Within HSE, a (110)-oriented surface of Rb$_2$KRhF$_6$ (Fm$\bar{3}$m) (6.3 Å film) is found to have an ionization potential of 5.77 eV.